DD-RSH-CAM gives a Cd-on-Al substitution (Cd_Al) in luzonite-type AlGa₃As₄ (alloy with an ordered atomic arrangement) a dNN(Cd–As) at q = 0 of 2.57 Å and an off-center displacement of Cd (charge state 0) of 0.03 Å.